Simulation summary

Compound  Symmetry  Case  Method  Remark  Result
(112̄0) PdMg₃ surface  P6₃/mmc  9.2 Å film  SCAN+rVV10  doubtful: it includes the strain energy of another functional's geometry  surface energy per unit area 1.08 J/m^2
(1 0 0) Rh₂NpGe₂ surface  I4/mmm  4.0 Å film  DFT-PBEsol  -  spin polarization ratio near the Fermi energy 74.13 %
Al₃Au₃La  -  (100)-oriented film, about 9 Å thick (on the ordered crystal's own axes), with Ga for the outermost Al  DFT-HSE06  -  mean density of states in a window of roughly ±0.2 eV centred on EF 0.345 states/eV per atom
CuPdO₂  R3̄m  -  DFT-PBEsol  -  mean density of states in a window of roughly ±0.4 eV centred on EF 0.767 states/eV per atom
Hf6CoIn2  P-62m  -  DFT (LDA)  -  mean density of states in a window of roughly ±0.4 eV centred on EF 1.046 states/eV per atom
ZrAgCsF₆  P312  Arᵢ⁰ defect, 27-atom cell, from the pure elements  SevenNet-l3i5+D3(BJ) (machine-learned potential)  -  ΔEf -0.20 eV
BaH₂O₇Br₂  C2/c  Se_O defect (site 4 of 4), 1 in 14  DFT-PBEsol  doubtful: this method may have relaxed the cell to another structure than the given one  computed widest DOS gap near the Fermi level EF 2.518 eV; computed energy gap between occupied and unoccupied states 2.518 eV
(1 0 0) NiIrBaAs₂ surface  I4̄m2  6.0 Å film  DFT-PBEsol  -  surface energy per unit area 0.91 J/m^2
Al2BAs3  Imm2  (010) surface, 11.4 Å film  WC  -  conduction band minimum below the vacuum level 4.06 eV
(0 1 0) Cu₂O₃ surface  Fdd2  11.9 Å film  DFT-r2SCAN  -  ionization potential (IP) 6.94 eV
Y4SnBi2  I-42d  neutral C interstitial, 28-atom cell  DFT-r2SCAN  -  mean density of states in a window of roughly ±0.4 eV centred on EF 0.699 states/eV per atom
Hf₃S₃Se₂Te  P3m1  Se_Te⁰ defect, 36-atom cell  mBEEF  -  mean density of states in a window of roughly ±0.4 eV centred on EF 0.134 states/eV per atom
Cu₅Ag  P4/mmm  -  MACE-MPA-0 (machine-learned potential)  -  enthalpy of formation 0.05 eV atom⁻¹
Sn₄Cu₆Ag₅Ni  Pm  -  DFT-HSE06  -  mean density of states in a window of roughly ±0.4 eV centred on EF 0.242 states/eV per atom
TiNbCo8Al2  P3m1  neutral Al-on-Co antisite (site 4 of 4), 36-atom cell, from the pure elements  DFT-PBEsol  -  ΔEf -0.44 eV
TiCoAs  Pnma  -  DFT-PBEsol  -  enthalpy of formation -0.88 eV atom⁻¹
In₄Ti₂Ca  I4/mmm  -  DFT-r2SCAN  -  mean atomic volume 22.1 Å3/atom
V₂Ni₂SrO₈  R3̄  -  HISS  -  computed widest DOS gap near the Fermi level EF 4.839 eV; computed energy gap between occupied and unoccupied states 4.839 eV; largest local magnetic moment (spin contribution) 1.749 Bohr magnetons
SnAlTi₂  P4/mmm  Al_Sn⁰ defect, 32-atom cell, from the pure elements  PET-OMAD-S (machine-learned potential)  -  ΔEf -0.17 eV
ordered Mg₀.₅Zn₀.₅O  C222  Al_Zn defect (site 2 of 2), 1 in 12  r²SCAN+D3(BJ)-ATM  -  substitution energy E_sub -2.44 eV
GaZnRu₂Sc₄  R3̄m  Ag_Zn defect, 1 in 4  r²SCAN+D3(BJ)-ATM  -  substitution energy E_sub 0.38 eV
AlV₂  I4/mmm  Va_V⁰ defect, 27-atom cell, Al-rich  DFT-PBEsol  -  ΔEf 2.01 eV
Cd2Hg3Se2TeS2  Pm  -  Stillinger-Weber (force field)  -  GH 23.06 GPa; polycrystalline Young's modulus (Hill) 60.61 GPa; ω_max(Γ) of the simulation cell 360.1 cm-1; ΔE_mix vs. R3m Cd₂Hg₃Se₂Te₃ and R3m Cd₂Hg₃Se₂S₃ 14.08 meV per atom; Hill-averaged Poisson ratio 0.314; polycrystalline longitudinal sound velocity 3.479 km/s
Al₂Pt₇CaBa₂  R3̄m  Pt_Al⁰ defect, 48-atom cell, from the pure elements  DFT-r2SCAN  doubtful  ΔEf 2.03 eV